First-principles data

The band of the bend of SiH bonded to three Si (6 modes per cell) at the reacting site after the step Si-H* + MoO2Cl2 → Si-MoO2Cl* + HCl on Si(111) with each topmost Si atom capped by a single H (1.2 nm² cell) was studied in r²SCAN+rVV10 (remark: the product may have lower forms), where its min. harmonic freq. in the band equals 620 cm-1 and its upper end of the band's harmonic frequency range equals 636 cm-1.

Within DD-PBE0, F on O's site in amorphous In-Zn oxide (In:Zn = 1:3) (at an O site originally bonded to Zn at 1.97 Å, Zn at 1.99 Å, Zn at 2.06 Å, In at 2.22 Å) (remark: a learned potential made the glass; not checked against measurements; one site in one model) is found to have a V_O filling energy per ½F2 (charge 0 vacant, +1 occupied, εF at the CBM, negative if energy is released) of -4.58 eV and a V_O filling energy per ½F2 (charge +2 vacant, +1 occupied, εF at the CBM, negative if energy is released) of -4.73 eV.

Within rev-vdW-DF2, the reaction acac* + CH3OH* → Hacac* + CH3O* on Mo(110) (Hacac: acetylacetone (enol), acac: acetylacetonate) (remark: not checked against measurements) is found to have a reaction energy at infinite separation of the adsorbed species of -0.34 eV.

gaseous GeCl(OH)⁺ (doublet, cation of: chloro(hydroxo)germanium) was studied in ωB97X-D3(BJ), where its harmonic vibrational wavenumber (mode 1 of 6, in increasing order) equals 183 cm-1, its harmonic vibrational wavenumber (mode 2 of 6, in increasing order) equals 394 cm-1, its harmonic vibrational wavenumber (mode 3 of 6, in increasing order) equals 476 cm-1, its harmonic vibrational wavenumber (mode 4 of 6, in increasing order) equals 760 cm-1, its harmonic vibrational wavenumber (mode 5 of 6, in increasing order) equals 843 cm-1 and its harmonic vibrational wavenumber (mode 6 of 6, in increasing order) equals 3776 cm-1.